{"formula": "the aqueous cleavage of the Si-N bond of Si(OH)3-NH2 (a cluster model of silicon nitride) by acid hydrolysis with H3O⁺", "case": "6 further explicit waters, etchant at 1 mol/L, associative path", "xc": "LC-ωPBE-D3(BJ)/SMD//B3LYP-D4", "remark": "this method missed its lab check", "Gibbs free energy of the reactant complex relative to the separated reactants at 25 °C [kJ mol⁻¹]": -11.0, "activation free energy from the separated reactants to the first transition state (Si–O bond formation) at 25 °C [kJ mol⁻¹]": 8.3, "Gibbs free energy of the first intermediate (adduct) relative to the separated reactants at 25 °C [kJ mol⁻¹]": -15.3, "Gibbs energy ΔG of the 2nd intermediate (addition complex) relative to the infinitely separated reactants at 25 °C [kJ mol⁻¹]": -9.0, "free energy at 25 °C of the third activated complex (cleavage of the Si-N bond) with the separated reactants taken as zero [kJ mol⁻¹]": 15.3, "relative Gibbs energy of the post-reaction complex (25 °C, separated reactants as zero) [kJ mol⁻¹]": -74.4}
{"formula": "clean molybdenum (110) surface", "case": "TaCl5 adsorbed on a full inhibitor layer of aniline (bound by aniline → C6H6N* + ½ H2; 2.6 per nm²), less one molecule per cell,, 1.54 nm² cell", "xc": "optB88-vdW//r2SCAN+rVV10", "remark": "not checked against measurements", "energy of molecular adsorption, with negative values meaning bound [eV]": -3.42}
{"formula": "interstitial O in amorphous In-Zn-O with an In/Zn atomic ratio of 1/1", "case": "at a site where it rests at charge 0 as a peroxide ion, with O bonded to Zn at 1.94 Å, In at 2.22 Å, Zn at 2.38 Å, and O bonded to Zn at 1.95 Å, In at 2.28 Å, Zn at 2.47 Å, Fermi level at the conduction band minimum, against ½O2", "xc": "HISS", "remark": "a learned potential made the glass; not checked against measurements, and a related check on crystals missed; a single hole may be bound too weakly; one site in one model", "defect formation energy, q = -1 [eV]": 0.64}
{"formula": "Yb-doped layered hexagonal AlN (16.7% of cation sites, layers held flat)", "case": "stress-free, one quasi-random Al40Yb8N48 cell", "xc": "r2SCAN", "remark": "not checked against measurements", "ΔE relative to wurtzite [meV per formula unit]": 223.1}
{"formula": "isolated neutral Cl–Tc atom pair", "case": "lowest electronic state found, relative to the separate atoms", "xc": "scalar-relativistic CCSD(T)", "remark": "not checked against measurements", "pair interaction energy at an interatomic distance of 1.3 Å [eV]": 27.61, "pair interaction energy at an interatomic distance of 1.4 Å [eV]": 17.06, "pair interaction energy at an interatomic distance of 1.5 Å [eV]": 10.02, "pair interaction energy at an interatomic distance of 1.6 Å [eV]": 4.823, "pair interaction energy at an interatomic distance of 1.8 Å [eV]": -0.652}
{"formula": "amorphous In-Ga-Zn-O (In:Ga:Zn = 3:1:1)", "case": "O atom (bonded to 1 In, 1 Ga and 2 Zn at 1.95 to 2.13 Å), defect-free, quenched sample 1", "xc": "r2SCAN with semicore states", "remark": "such values missed their lab check; a learned potential made the glass", "¹⁷O QCC (C_Q) [MHz]": 2.03}
{"formula": "cubic zinc-blende AlN with 8.33% of the cations substituted by Ca and 4.17% by Ta", "case": "stress-free, one quasi-random Al42Ca4Ta2N48 cell", "xc": "r2SCAN", "remark": "the same calculation in HSE06 missed its lab check", "calculated Eg (counting any defect levels) [eV]": 1.97}
{"formula": "α-cristobalite SiO2(101) with 4.9 single silanols per nm²", "case": "C atom (in a molecule with no bond to the surface; bonded to 3 H and Hf) of intact adsorbed Hf(MeCp)2Me(OMe), coverage 0.61 per nm²", "xc": "PBEsol ΔSCF on r2SCAN+rVV10 geometries", "remark": "not checked against measurements", "core-level C 1s binding-energy shift (relative to C bonded to 3 H and Hf in gaseous Hf(MeCp)2Me(OMe)) [eV]": 0.28}